When the splitting of surface-bound SiH₂Cl₂ into adsorbed SiHCl₂ and one hydrogen adatom on the silicon-terminated (111) face of NiSi₂ precovered with 15.6 nickel atoms per square nanometer (A = 1.15 nm²) is calculated with harmonic transition-state theory on RPBE//rev-vdW-DF2 (remark: an adsorbed state may be short-lived; it may split as it lands), the log10(kf/s⁻¹) at 200 °C is 11.1, the log10(kf/s⁻¹) at 300 °C is 11.5 and the log10(kf/s⁻¹) at 400 °C is 11.8.